First-principles data

We ran r²SCAN and r²SCAN+rVV10 on BaLa2S4 (space group Pnma) and found that its ε_inf is 5.66, its ε_ion is 10.1, its optical refractive index is 2.38, its birefringence is 0.015, its normal-incidence reflectance below the band gap is 0.167 and its αe is 28.2 Å³ per formula unit.

When InSbS4 (space group Imma) is calculated with r²SCAN, the ε_inf is 6.61, the ε_ion is 6.49, the optical refractive index is 2.57, the birefringence is 0.266, the normal-incidence reflectance below the band gap is 0.193 and the αe is 22.4 Å³ per formula unit.

When BaCuTeO6 (space group P312) is calculated with HSE06, the ε_inf is 5.72, the optical refractive index is 2.39, the birefringence is 0.728, the normal-incidence reflectance below the band gap is 0.168 and the αe is 19.3 Å³ per formula unit.

We ran r²SCAN and r²SCAN+rVV10 on SmSI (space group R-3m) and found that its ε_inf is 4.90, its ε_ion is 4.14, its optical refractive index is 2.21, its birefringence is 0.164, its normal-incidence reflectance below the band gap is 0.143 and its αe is 13.2 Å³ per formula unit.

We ran r²SCAN on Sr3Ga3SbSi2O14 (space group P321) and found that its ε_inf is 3.10, its ε_ion is 9.43, its optical refractive index is 1.76, its birefringence is 0.025, its normal-incidence reflectance below the band gap is 0.076 and its αe is 29.8 Å³ per formula unit.

We ran HSE06 on SrSc2S4 (space group Pnma) and found that its ε_inf is 5.99, its optical refractive index is 2.45, its birefringence is 0.098, its normal-incidence reflectance below the band gap is 0.176 and its αe is 22.7 Å³ per formula unit.

When Gd3MgAlS7 (space group P6_3) is calculated with HSE06, the ε_inf is 5.95, the optical refractive index is 2.44, the birefringence is 0.009, the normal-incidence reflectance below the band gap is 0.175 and the αe is 38.0 Å³ per formula unit.

When TiRuTe (space group F-43m) is calculated with HSE06, the ε_inf is 15.5, the optical refractive index is 3.94, the birefringence is 0.000, the normal-incidence reflectance below the band gap is 0.354 and the αe is 11.2 Å³ per formula unit.

When CdInPSe (space group R3m) is calculated with r²SCAN and r²SCAN+rVV10, the ε_inf is 8.17, the ε_ion is 3.20, the optical refractive index is 2.86, the birefringence is 0.025, the normal-incidence reflectance below the band gap is 0.232 and the αe is 18.1 Å³ per formula unit.

We ran r²SCAN on alpha-CaAlF5 (space group C2/c) and found that its ε_inf is 1.96, its ε_ion is 3.73, its optical refractive index is 1.40, its birefringence is 0.005, its normal-incidence reflectance below the band gap is 0.028 and its αe is 5.27 Å³ per formula unit.

We ran HSE06 on BaMgO2 (space group P4/nmm) and found that its ε_inf is 3.55, its optical refractive index is 1.88, its birefringence is 0.043, its normal-incidence reflectance below the band gap is 0.094 and its αe is 6.62 Å³ per formula unit.

We ran r²SCAN on KBiO2 (space group C2/c) and found that its ε_inf is 3.94, its ε_ion is 8.51, its optical refractive index is 1.99, its birefringence is 0.311, its normal-incidence reflectance below the band gap is 0.109 and its αe is 9.04 Å³ per formula unit.

We ran r²SCAN+U and HSE06 on Ni2MnSnO6 (space group R3) and found that its ε_inf is 5.66, its ε_ion is 7.07, its optical refractive index is 2.38, its birefringence is 0.017, its normal-incidence reflectance below the band gap is 0.167 and its αe is 14.8 Å³ per formula unit.

We ran r²SCAN on TaSeO5 (space group P1) and found that its ε_inf is 3.53, its ε_ion is 10.8, its optical refractive index is 1.88, its birefringence is 0.082, its normal-incidence reflectance below the band gap is 0.093 and its αe is 11.8 Å³ per formula unit.

When orthorhombic CaZrO3 (space group Pnma) is calculated with r²SCAN, the ε_inf is 4.27, the ε_ion is 33.3, the optical refractive index is 2.07, the birefringence is 0.020, the normal-incidence reflectance below the band gap is 0.121 and the αe is 8.02 Å³ per formula unit. When it is measured, the refractive index is 2.05 (orthorhombic perovskite, at 589 nm, least principal value).

When FeAl2TeO8 (space group Cmmm) is calculated with r²SCAN+U and HSE06, the ε_inf is 4.67, the ε_ion is 8.46, the optical refractive index is 2.16, the birefringence is 0.352, the normal-incidence reflectance below the band gap is 0.135 and the αe is 15.0 Å³ per formula unit.

We ran r²SCAN on AgSeF5 (space group Cc) and found that its ε_inf is 2.64, its optical refractive index is 1.62, its birefringence is 0.142, its normal-incidence reflectance below the band gap is 0.057, its αe is 8.51 Å³ per formula unit and its maximum polar LO phonon wavenumber is 686 1/cm.

When Na2Ba6Nb2O9(PO4)2 (space group P-3m1) is calculated with HSE06, the ε_inf is 3.40, the optical refractive index is 1.85, the birefringence is 0.018, the normal-incidence reflectance below the band gap is 0.088 and the αe is 45.4 Å³ per formula unit.

We ran HSE06 on InTa2F11 (space group Ibam) and found that its ε_inf is 2.25, its optical refractive index is 1.50, its birefringence is 0.031, its normal-incidence reflectance below the band gap is 0.040 and its αe is 17.9 Å³ per formula unit.

When MnB2O4 (space group C2/c) is calculated with HSE06, the ε_inf is 3.19, the optical refractive index is 1.79, the birefringence is 0.027, the normal-incidence reflectance below the band gap is 0.080 and the αe is 5.95 Å³ per formula unit.

When Ba2Ca2Sb2O (space group I4/mmm) is calculated with HSE06, the ε_inf is 7.61, the optical refractive index is 2.76, the birefringence is 0.240, the normal-incidence reflectance below the band gap is 0.219 and the αe is 34.5 Å³ per formula unit.

When CsTmS2 (space group R-3m) is calculated with r²SCAN and r²SCAN+rVV10, the ε_inf is 4.66, the ε_ion is 6.69, the optical refractive index is 2.16, the birefringence is 0.117, the normal-incidence reflectance below the band gap is 0.135 and the αe is 14.5 Å³ per formula unit.

We ran HSE06 on Hg2TeO3 (space group Pma2) and found that its ε_inf is 4.65, its optical refractive index is 2.16, its birefringence is 0.017, its normal-incidence reflectance below the band gap is 0.134 and its αe is 15.3 Å³ per formula unit.

When SrGeO3 (space group C2/c) is calculated with HSE06, the ε_inf is 2.96, the optical refractive index is 1.72, the birefringence is 0.045, the normal-incidence reflectance below the band gap is 0.070 and the αe is 7.11 Å³ per formula unit.

We ran HSE06 on CdBeO2 (space group I-42d) and found that its ε_inf is 3.96, its optical refractive index is 1.99, its birefringence is 0.025, its normal-incidence reflectance below the band gap is 0.110 and its αe is 4.91 Å³ per formula unit.

We ran r²SCAN on La2Zr2O7 (space group Fd-3m) and found that its ε_inf is 4.46, its ε_ion is 25.7, its optical refractive index is 2.11, its birefringence is 0.000, its normal-incidence reflectance below the band gap is 0.128 and its αe is 20.2 Å³ per formula unit.

We ran HSE06 on Sr4OBr6 (space group P6_3mc) and found that its ε_inf is 3.27, its optical refractive index is 1.81, its birefringence is 0.006, its normal-incidence reflectance below the band gap is 0.083 and its αe is 32.4 Å³ per formula unit.

We ran HSE06 on Ca2SiO3Cl2 (space group I4/m) and found that its ε_inf is 2.87, its optical refractive index is 1.69, its birefringence is 0.014, its normal-incidence reflectance below the band gap is 0.066 and its αe is 12.3 Å³ per formula unit.

When α-Mg2P2O7 is calculated with HSE06, the ε_inf is 2.55, the optical refractive index is 1.60, the birefringence is 0.016, the normal-incidence reflectance below the band gap is 0.053 and the αe is 9.73 Å³ per formula unit. Experiment gives it a refractive index of 1.602.

We ran r²SCAN on SrNbF7 (space group P2_1/m) and found that its ε_inf is 2.48, its ε_ion is 6.32, its optical refractive index is 1.57, its birefringence is 0.032, its normal-incidence reflectance below the band gap is 0.050 and its αe is 9.27 Å³ per formula unit.

We ran HSE06 on YScSi2O7 (space group C2) and found that its ε_inf is 3.08, its optical refractive index is 1.75, its birefringence is 0.059, its normal-incidence reflectance below the band gap is 0.075 and its αe is 13.1 Å³ per formula unit.

When Lu2Ge2O7 (space group P41212) is calculated with r²SCAN, the ε_inf is 3.57, the ε_ion is 7.21, the optical refractive index is 1.89, the birefringence is 0.010, the normal-incidence reflectance below the band gap is 0.095 and the αe is 15.2 Å³ per formula unit.